DFT results

According to r²SCAN+rVV10 with HSE06 band edges, 1L-PbI2 contacted by ZrTe2 (remark: this method failed a lab check: a barrier's change between two contacts, against spectra) has a hole barrier of 1.80 eV.
At the r²SCAN with HSE06 band edges level, Co3Sr on top of a-HfSiO4 (remark: a learned potential made the glass; doubtful) shows a hole barrier of 5.09 eV.
According to r²SCAN with HSE06 band edges, Pb3Mo on top of a-SiO2 (remark: a learned potential made the glass; doubtful) has a hole barrier of 5.36 eV.
According to r²SCAN with HSE06 band edges, Ir3Sc on top of a-Al2O3 (remark: a learned potential made the glass; doubtful) has a hole barrier of 4.16 eV.
At the r²SCAN+rVV10 with HSE06 band edges level, tetragonal CoPt(100) deposited on cubic ZrO2(110) (remark: this method failed a lab check: a barrier's change between two metals on one substrate) shows a hole barrier of 3.50 eV.
At the r²SCAN with HSE06 band edges level, AlAu on top of a-HfO2 (remark: a learned potential made the glass; doubtful) shows a hole barrier of 4.28 eV.
At the r²SCAN with HSE06 band edges level, MnTl on top of a-Al2O3 (remark: a learned potential made the glass; doubtful) shows a hole barrier of 4.47 eV.
At the r²SCAN with hybrid band edges level, amorphous Al0.5Si0.5O0.39N0.91 on GaN (remark: a learned potential made the glass) shows a hole barrier of -0.490 eV.
According to r²SCAN with HSE06 band edges, TiW on top of a-HfO2 (remark: a learned potential made the glass; doubtful) has a hole barrier of 4.22 eV.
At the r²SCAN+rVV10 with HSE06 band edges level, tetragonal TaO2(100) deposited on cubic CsPbCl3(110) (remark: this method failed a lab check: a barrier's change between two metals on one substrate) shows a hole barrier of 1.65 eV.
At the r²SCAN with hybrid band edges level, amorphous PYO4 on 4H-SiC (remark: a learned potential made the glass) shows a hole barrier of 2.39 eV.
At the r²SCAN with HSE06 band edges level, Al3W on top of a-SiO2 (remark: a learned potential made the glass; doubtful) shows a hole barrier of 5.23 eV.
At the r²SCAN with hybrid band edges level, amorphous ErLaO3 on GaN (remark: a learned potential made the glass; 4f levels left out) shows a hole barrier of 0.449 eV.
According to r²SCAN with HSE06 band edges, Pb on amorphous SiO2 (remark: a learned potential made the glass; doubtful) has a hole barrier of 5.42 eV.
At the r²SCAN with HSE06 band edges level, Ru3Ca on top of a-HfO2 (remark: a learned potential made the glass; doubtful) shows a hole barrier of 4.49 eV.
According to r²SCAN+rVV10 with HSE06 band edges, tetragonal TaMoN(001) deposited on cubic PbTe(100) (remark: this method failed a lab check: a barrier's change between two metals on one substrate) has a hole barrier of 1.10 eV.